According to r2SCAN+rVV10, Be(N3)Cl [Pmma] has a mass density of 2.04 g/cc, an energy relative to competing phases of 301 meV/atom and an atomization energy per atom of 4.36 eV per atom.